Computed values

compound; space group; system; method; remark; result
amorphous In-Ga-Zn oxide (In:Ga:Zn = 3:2:1); -; "O atom (neighbours Ga at 1.88 Å (which has 4 O), Ga at 1.93 Å (4 O), In at 2.13 Å (6 O); 1.45 Å from the defect) at an O vacancy (charge +2; the missing O was bonded to 1 In and 2 Ga; nearest metals Ga at 1.7 Å, In at 2.3 Å, Ga at 2.9 Å, Ga at 3.0 Å and In at 3.5 Å)"; LAK on r2SCAN geometries; "such values missed their lab check; a learned potential made the glass"; "¹⁷O QCC (C_Q) 5.93 MHz; EFG tensor asymmetry 0.58"
cubic Dy₂O₃; Ia3̄, no. 206; Cu-for-Dy substitution, site 8a, first shell 6 × O at 2.28 Å on average, in the dopant's best-case growth limit, with Cu at -0.51 eV and Dy at -7.83 eV versus their elemental reference phases; r2SCAN with HSE06 band edges; "an unsure finite-size correction; the guest's 4f shell is frozen; not checked against measurements"; formation energy in the -4 charge state with the Fermi level at the valence band maximum 19.41 eV
interstitial O in a stack of amorphous HfO2 and amorphous SiO2 between TiN(001) electrodes with 1.7 more O per nm²; -; 4.2 Å from the electrode's outer plane at interface 1 (with the amorphous HfO2), in the amorphous HfO2, 8.6×10¹³ per cm²; LAK; "one site in one model; the defect moves or rebonds away from this site; includes a wider rearrangement of the stack; only one void was searched; not checked against measurements"; E^f at E_F of the metal electrode, vs. O2 molecules -4.21 eV
amorphous multicomponent oxide with In, Ga and Zn cations in a mole ratio of 4:2:3; -; "In atom (bonded to 5 O; to 6 O without the defect; 2.75 Å from the defect) at an O vacancy holding one H (charge -1; as H on metal; the missing O was bonded to 3 In and 1 Zn; nearest metals In at 2.0 Å, In at 2.0 Å, Zn at 2.3 Å, In at 2.7 Å and Zn at 3.2 Å)"; HSE06 on r2SCAN geometries; "such values missed their lab check, which had only other elements; a learned potential made the glass; it may ionize in a larger cell; metals trap two of the electrons, and in HSE06 such forms are almost never as stable as charge +1"; C_Q(¹¹⁵In) -169 MHz
interstitial F at the (11-21) twin boundary in TaN with the WC structure; -; one solute atom per 0.66 nm²; DFT (PBEsol); not checked against measurements; solute-induced change in the work of separation per solute atom in the Rice-Wang model, lowest-energy site on either fracture surface (negative = embrittling) -5.16 eV
rhombohedral molybdenum(IV) sulfide; -; Pt in an interstitial position (Pt(i)); G0W0@r2SCAN + r2SCAN+rVV10 relaxation energies; "not converged with the cell's size; a lower state may be missing; spin-orbit coupling matters here, and is left out; less sure for a partly filled d or f shell; a charge may not be stable; not checked against measurements"; (0/+1) donor level above the valence band -0.10 eV
S substituting for Cu at the coincidence interface of Al-terminated θ-CuAl2(001) with O-terminated α-quartz SiO2(0001); -; substituting for Cu 1.5 Å from the interface plane, one solute atom per 1.08 nm², matched at 3:5 surface cells, rotated by 15°, SiO2 strained by 3.5% and -0.4%; r2SCAN meta-GGA; "not checked against measurements; an idealized interface, with no sites tried inside the SiO2; the partner has distorted"; segregation energy from its most stable form, off the lattice sites beside an empty Cu site, in bulk CuAl2 (negative if bound) -0.76 eV
CH3CH(CH3)OH* → CH3C(CH3)OH* + H* on Cp-precovered Ir(111) (1.9 Cp/nm²); -; 1.61 nm² cell; RPBE//rev-vdW-DF2; "the layer has a lower arrangement that the search missed; it binds differently on the clean surface; the clean surface's cell may differ in width"; change in transition-state energy from the clean surface, with both energies relative to the gas 0.41 eV
O_i point defect near the interface of a-HfO2 on a-InGaZn4O7; -; 0.3 Å into the amorphous HfO2 from interface 2, bonded to 1 O at charge +2, bonded to 1 Hf + 1 In + 1 Zn at charge -2; HISS; "one site in one model; includes a wider rearrangement of the stack; not converged with the cell's size; its depth differs with its charge; the same calculation in HSE06 missed its lab check"; (+2/+1) charge transition level above the VBM of amorphous InGaZn4O7 1.08 eV
regular Si-N bond near the interface of nitrided SiO2 on the polar faces of 4H-SiC; -; 1.6 Å into the amorphous SiO2 from interface 1, the Si face, (0001), of 4H-SiC against nitrided SiO2, total charge 0, reaction: Si-N + HF → Si-F + H-N; r2SCAN+rVV10 + transition-state theory with a kT/h prefactor; "one path at one site in one model; may include a change elsewhere in the stack; not checked against measurements"; "decadic logarithm of the forward rate constant in 1/s, corrected for zero-point energy, at 125 °C -0.7; decadic logarithm of the forward rate constant in 1/s, corrected for zero-point energy, at 400 °C 5.1; log10(k_rev/s⁻¹) with zero-point energy correction at 125 °C -1.6; log10(k_rev/s⁻¹) with zero-point energy correction at 400 °C 4.5"
C; Fd-3m; interstitial C next to interstitial C, charge -1, C1 symmetry, atom: the defect's C with the shorter distance to its nearest C, with 3 C as neighbours; r2SCAN meta-GGA; -; "largest principal self-force constant with all other atoms frozen 108.4 eV/Å²; second-largest eigenvalue of the single-atom Hessian (all other atoms frozen) 83.1 eV/Å²; lowest eigenvalue of the single-atom Hessian (all other atoms frozen) 17.8 eV/Å²"
CF/Pt(111); -; -; r2SCAN+rVV10//rev-vdW-DF2; the same calculation in rev-vdW-DF2 missed its lab check; energy of formation from CH4(g), HF(g) and H2(g) 1.09 eV
Ta on Ru's site in amorphous Ru50Ti50; -; mean over sites; r2SCAN meta-GGA; "not checked against measurements; a learned potential made the glass; sites were chosen for an easy hop of the host's atom"; solute–vacancy binding energy for an adjacent Ru vacancy (positive = attraction) -0.24 eV
SiO2-on-Si3N4 structure; -; "N atom (bonded to 3 Si at 1.71 to 1.78 Å; 3.2 Å from the defect's centre; 0.8 Å into the amorphous SiO2 from the interface) at an N vacancy with added Cl (charge 0; 1.9 Å into the amorphous SiO2 from the interface) in a stack"; PBEsol ΔSCF on HSE06 geometries; "atoms' shifts narrowly missed their lab check; one small model of the interface; atoms move off their sites"; "N 1s core-level shift relative to the same atom in the defect-free structure 1.03 eV; initial-state component of the N 1s CLS vs. the same atom in the defect-free cell 1.14 eV; N 1s ΔBE, final-state part (with defect minus without, same atom) -0.11 eV"
niobium trialuminide; I4/mmm, #139; Cu dopant on an Al site (CuAl), the lowest of the inequivalent sites; PBEsol on r2SCAN geometries; not checked against measurements; solution energy of Cu relative to bulk Cu and bulk Al 0.56 eV
F-terminated m-HfO2(-111) (18.3 F nm⁻²); -; "surface O atom (bonded to 3 Hf; 3.2 Å below the adsorbate-free surface's top heavy atom) beside intact adsorbed AlMe2(OiPr), coverage 0.76 per nm²"; r2SCAN+rVV10; "the surface is metastable, as it has a lower form; a bond of the surface opens"; "length of the shortest oxygen–hafnium bond 2.03 Å; longest O-Hf bond distance 2.11 Å"
a Si dangling bond (backed by two Si and one O) with added NH2 near the interface of SiO2 on Si0.75Ge0.25(001) strained to Si; -; 0.8 Å into the Si0.75Ge0.25 from interface 2; r2SCAN meta-GGA; "one site in one model; the site was built around H, so may be tight; a lower structure may be missing; its depth differs with its charge; not checked against measurements"; "NH2 binding energy (positive = bound) vs. the free radical, charge state 0 before and after 3.15 eV; binding energy relative to the gas-phase NH2 radical (positive when bound), Fermi energy at the VBM of Si0.75Ge0.25 3.09 eV; binding energy (positive if bound) relative to a free NH2 radical, Fermi level at mid-gap of Si0.75Ge0.25 3.15 eV; ΔE_b (positive if bound) relative to a free NH2 radical for E_F = E_CBM(Si0.75Ge0.25) 3.15 eV"
hydroxylated (0001) surface of α-Al2O3 with a bridging OH density of 15.3 nm⁻²; -; "N atom (in C4H13AlNO; bonded to 3 C and Al) of the adsorbed product of the step O-AlH2(NEtMe2)* + H2O → O-AlH(OH)(NEtMe2)* + H2 (earlier: AlH3(NEtMe2) binds at O-H and loses H as H2), coverage 0.73 per nm²"; PBEsol ΔSCF on r2SCAN+rVV10 geometries; "its lab check passed, but had no case like this; the product may have lower forms"; N 1s core-level binding energy (CLBE, from the surface's pre-adsorption vacuum level, aligned to one measured peak) 404.29 eV
3C-silicon carbide; -; B dopant on a C site (BC), net spin 2 μB at charge +1 and 1 μB at charge 0; DD-r2SCAN; such values missed their lab check; "relaxation energy in charge state +1, from the equilibrium geometry of charge state 0 0.30 eV; Huang–Rhys S of the final charge state +1 after a vertical transition at the geometry of charge state 0 4.6; effective vibrational energy ħΩ of the charge +1 state along the +1/0 configuration coordinate 55 meV; relaxation energy in charge state 0, from the equilibrium geometry of charge state +1 0.39 eV; Huang–Rhys S of the final charge state 0 after a vertical transition at the geometry of charge state +1 5.4; effective vibrational energy ħΩ of the charge 0 state along the +1/0 configuration coordinate 66 meV"
gas-phase protolysis Ni(CH2CHCH2)Cp + CH3CH2OH → Ni(CH3CH2O)Cp + CH3CHCH2; -; -; transition-state theory with Eckart tunneling on ωB97M-V//ωB97X-D3(BJ); "this method missed its lab check on rates; needs a change of spin, so may be far slower; another path, which needs no crossing of spins, may set the rate"; "log10 of the HPL rate coefficient (cm³ molecule⁻¹ s⁻¹) on the triplet PES at 100 °C -21.8; log10 of the HPL rate coefficient (cm³ molecule⁻¹ s⁻¹) on the triplet PES at 200 °C -20.3; log10 of the HPL rate coefficient (cm³ molecule⁻¹ s⁻¹) on the triplet PES at 300 °C -19.2; log10 of the HPL rate coefficient (cm³ molecule⁻¹ s⁻¹) on the triplet PES at 400 °C -18.4"
zircon-type ZrSiO4; -; missing O atom next to H in an interstitial position (v(O)–H(i)), charge -2, spin 1/2, about C1 symmetry, nucleus: Zr with 1 H at 1.87 Å and 6 O at 2.23 to 2.66 Å, with the most spin; DD-PBE0 on HSE06 geometries; "hardly checked against measurements for such a metal; the orbital term is left out, and may be large; the isotropic part lacks core polarization"; axial hyperfine parameter b of ⁹¹Zr (defined by A∥ = a + 2b) 12.7 MHz
LaF3(0001); -; ligand transfer F* + AlH(CH3)2 → H* + AlF(CH3)2, which hands H to a top La atom (originally bonded to 9 F), 1.33 nm² cell; r2SCAN+rVV10; -; ΔZPE of adsorption before reaction 0.07 eV
Zr–N bond cleavage in Zr(OH)3-NHZr(OH)3 (a cluster model of an oxidized zirconium nitride surface) by H3PO4 in aqueous solution; -; 3 further explicit waters, etchant at 1 mol/L, a path on which the metal first binds the new group; ωB97M-V/SMD//B3LYP-D4; "this method missed its lab check; the metal has fewer neighbors than in many solids, so may react far more easily than its film; the metal may hold too few waters; ωB97M-V's barriers on metals are below measured ones; forms with a further bridge, which can be much lower, were left out"; ΔG‡(25 °C, largest rise from reactants or any earlier minimum, incl. off-path) 63.0 kJ/mol
2H-WSe2 (P63/mmc) with Os on 4.17% of the W sites (6.7×10²⁰ cm⁻³); -; bulk layered crystal, periodic array of neutral dopants, at the undoped r2SCAN+rVV10 lattice, site symmetry mm2, no spin-orbit coupling; r2SCAN on r2SCAN+rVV10 geometries; not checked against measurements; "conduction band velocity normalized to the undoped band's at the level one electron per dopant would reach (corrected for the dopant array's band folding) 1.01; unfolded conduction-band spectral weight at the Fermi level expected for one electron per dopant 71 %; Os-projected weight of the conduction band at the E_F expected for one electron per dopant 6.8 %; projected weight of the undoped conduction band on the atom to be replaced, at the level one electron per dopant would reach 3.2 %"
rutile stannic oxide; -; N dopant on an O site next to a Zn dopant on a Sn site (NO–ZnSn), charge 0, spin 1/2, about C1 symmetry, nucleus: O with 3 Sn at 2.05 to 2.08 Å, 2.8 Å from the atom with the most spin; PBEsol on HSE06 geometries; -; "¹⁷O A_iso -8.68 MHz; anisotropic part b of the ¹⁷O hyperfine interaction (A∥ = a_iso + 2b) -6.26 MHz; ¹⁷O quadrupole coupling constant 6.18 MHz; site spin magnetisation (Voronoi-cell integration) 0.037 electrons"
α-cristobalite SiO2(101) with a single-silanol density of 4.9 nm⁻²; -; "band of the torsion of OH bonded to B (mixed with the torsion of OH bonded to Si; the higher in wavenumber of 2 such; one mode per cell) at the reacting site before the step B-O-H* + Hf(NMe2)4 → B-O-Hf(NMe2)3* + HNMe2 (earlier: BCl3 binds at O-H and loses Cl as HCl, then H2O replaces the grafted group's Cl with OH, releasing HCl (twice)), 1.6 nm² cell"; DFT (PBEsol); such values missed their lab check in r2SCAN+rVV10; harmonic frequency 573 1/cm
near-interface Ga dangling bond with three As back-bonds at Al2O3/In0.5Ga0.5As(110); -; 1.2 Å into the In0.5Ga0.5As from interface 1, the upper (110) face of In0.5Ga0.5As against Al2O3, total charge 0, reaction: Ga• + NH3 → Ga-NH2 + H; HSE06 + transition-state theory with a kT/h prefactor; "one path at one site in one model; the dangling bond's spin starts on another atom; the released atom ends up bonded, not free; not checked against measurements"; "decadic logarithm of the forward rate constant in 1/s, corrected for zero-point energy, at 125 °C 0.9; decadic logarithm of the forward rate constant in 1/s, corrected for zero-point energy, at 400 °C 6.0; log10(k_rev/s⁻¹) with zero-point energy correction at 125 °C -9.2; log10(k_rev/s⁻¹) with zero-point energy correction at 400 °C 0.1"
Mo vacancy near the interface of amorphous SiO2 on monolayer MoS2; -; 3.1 Å into the monolayer MoS2 from interface 1, at a site bonded to 6 S; HSE06+D3(BJ); "one site in one model; a broken-symmetry spin state; this method missed its lab check"; "ε_vert(+1 → 0) − E_VBM(monolayer MoS2) 0.36 eV; Franck-Condon relaxation energy in charge state 0 after the vertical transition from +1 0.28 eV; ε_vert(0 → +1) − E_VBM(monolayer MoS2) -0.25 eV; Franck-Condon relaxation energy in charge state +1 after the vertical transition from 0 0.33 eV; 1D configuration coordinate offset ΔQ, charge states +1/0 8.4 amu^½ Å"
SiF3 on the Si-terminated (10-12) surface of NbSi2 precovered with 5.2 Cl/nm²; -; 1.53 nm² cell; rev-vdW-DF2; -; "shortest bond between an Si atom of the adsorbate and an Si atom of the surface 2.35 Å; d(F–Si) in the adsorbate 1.60 Å"
bare (0001)-oriented β-Si3N4 surface; -; "C atom (in C6H18N3Si; bonded to 3 H and N; C-N 1.49 Å) of reacted SiH(NMe2)3 (split into C6H18N3Si (on N and Si) and H (on N)), coverage 0.67 per nm²"; HSE06 ΔSCF on r2SCAN+rVV10 geometries; "its lab check passed, but had no case like this; the surface is metastable, as it has a lower form; other products may be lower"; C 1s core-level binding energy (CLBE, from the surface's pre-adsorption vacuum level, aligned to one measured peak) 290.53 eV
silicon; -; N at a substitutional site next to Ni in an interstitial position (N(Si)–Ni(i)), net spin 1 μB at charge 0 and 0 μB at charge -1; HSE06 hybrid DFT; -; "(-1/0) acceptor level above the valence band 0.49 eV; (-1/0) acceptor level below the conduction band 0.65 eV"
one cadmium atom on an unsupported GaS monolayer with one sulfur vacancy on the upper side; -; -; rev-vdW-DF2 on r2SCAN+rVV10 geometries; not checked against measurements; "crossing barrier from the upper face to the lower face, with the landed adatom as initial state 2.06 eV; ΔE‡ for upward passage through the sheet, relative to the landing site on the lower face 1.94 eV"